First-principles data

1. Hf4GeC2Bi (#187), (11-20) slab, 6.7 Å slab: AM05 (remark: doubtful: it includes the strain energy of another functional's geometry) surface formation energy 2.08 J/m2
2. Bi2CaO4 (#43), (010) slab, 8.9 Å slab: MACE-MPA-0 (machine-learned potential) surface formation energy 0.50 J/m2
3. ZnBeS2 (#122), (110) slab, 5.4 Å slab: HSE06 surface formation energy 0.58 J/m2
4. MnFeAl (I4mm), (100) surface, 9.3 Å film: PBEsol (remark: doubtful) surface formation energy 2.88 J/m2
5. ScCu2Al (Fm-3m), (110) surface, 4.3 Å film: LDA (VWN) (remark: doubtful: it includes the strain energy of another functional's geometry) surface formation energy 1.69 J/m2
6. Y2PdAs2 (P63mc), (10-10) surface, 14.7 Å film: r2SCAN+D3(BJ) surface formation energy 1.82 J/m2
7. Pd3Ta (#59), (001) slab, 14.5 Å slab: optB88-vdW (remark: doubtful: it includes the strain energy of another functional's geometry) surface formation energy 1.89 J/m2
8. TiSi (Cmcm), (010) surface, 18.6 Å film: PBEsol surface formation energy 2.17 J/m2
9. MgLa2NbO6 (R-3), (11-20) surface, 5.7 Å film: r2SCAN+rVV10 (remark: doubtful: it includes the strain energy of another functional's geometry) surface formation energy 1.29 J/m2
10. GaAu2Y3Mg3 (#189), (10-10) slab, 19.7 Å slab: HSE06 (remark: doubtful: it includes the strain energy of another functional's geometry) surface formation energy 1.32 J/m2
11. RuMg2H6 (#225), (111) slab, 11.4 Å slab: HSE06 surface formation energy 0.49 J/m2
12. Bi2Ca3NaH (#71), (100) slab, 11.5 Å slab: PET-OMat-S (machine-learned potential) surface formation energy 0.68 J/m2
13. BiAuSr (#187), (11-20) slab, 11.9 Å slab: HSE06 (remark: doubtful: it includes the strain energy of another functional's geometry) surface formation energy 0.57 J/m2
14. AgYS2 (#156), (11-20) slab, 10.0 Å slab: r2SCAN surface formation energy 0.67 J/m2
15. orthorhombic TiGdO3, (100) slab, 5.6 Å slab: PBEsol+U+SOC (remark: doubtful: it includes the strain energy of another functional's geometry) surface formation energy 1.25 J/m2
16. GaAu (#194), (11-20) slab, 9.6 Å slab: r2SCAN surface formation energy 0.89 J/m2
17. AgCaSr (#12), (110) slab, 16.1 Å slab: LDA (remark: doubtful: it includes the strain energy of another functional's geometry) surface formation energy 0.86 J/m2
18. HgCd2Mg2S5 (#8), (010) slab, 4.1 Å slab: MACE-MPA-0 (machine-learned potential) surface formation energy 0.30 J/m2
19. Ga2CuTi6 (#189), (10-10) slab, 6.3 Å slab: PBEsol surface formation energy 2.21 J/m2
20. Pt8W (#139), (001) slab, 5.8 Å slab: PBEsol surface formation energy 2.53 J/m2
21. fcc Ru, (110) slab, 16.0 Å slab: PBEsol surface formation energy 3.18 J/m2
22. La2Mg (#63), (001) slab, 8.6 Å slab: PBEsol (remark: doubtful: the cells may differ in a second way, such as a distortion that only some of them made, so their differences needn't come from the stated change) surface formation energy 0.86 J/m2
23. Au2In2Bi (Cmc21), (100) surface, 6.4 Å film: PBEsol+D3(BJ) (remark: doubtful: it includes the strain energy of another functional's geometry) surface formation energy 1.18 J/m2
24. Zn2ZrMg (#225), (110) slab, 11.5 Å slab: AM05 (remark: doubtful: it includes the strain energy of another functional's geometry) surface formation energy 1.55 J/m2
25. Ni2FeMn (#160), (11-20) slab, 6.1 Å slab: HSE06 (remark: doubtful: it includes the strain energy of another functional's geometry) surface formation energy 0.90 J/m2
26. La4YSe5 (I4/m), (001) surface, 11.9 Å film: LDA (remark: doubtful: it includes the strain energy of another functional's geometry) surface formation energy 0.67 J/m2
27. BiSnAu2 (#59), (100) slab, 11.0 Å slab: r2SCAN surface formation energy 0.62 J/m2
28. Al3CuNb2 (#194), (10-10) slab, 4.4 Å slab: mBEEF (remark: doubtful: it includes the strain energy of another functional's geometry) surface formation energy 2.10 J/m2
29. CdPb3S4 (#44), (100) slab, 10.1 Å slab: PET-MAD-S 1.6 (machine-learned potential) surface formation energy 0.51 J/m2
30. Ir4Fe3Cr (#139), (100) slab, 5.6 Å slab: PET-OMat-S (machine-learned potential) surface formation energy 2.75 J/m2
31. Au2SmSi2 (#139), (100) slab, 4.3 Å slab: PBEsol surface formation energy 1.20 J/m2
32. WGeAs (#12), (010) slab, 9.8 Å slab: rev-vdW-DF2 (remark: doubtful: it includes the strain energy of another functional's geometry) surface formation energy 1.93 J/m2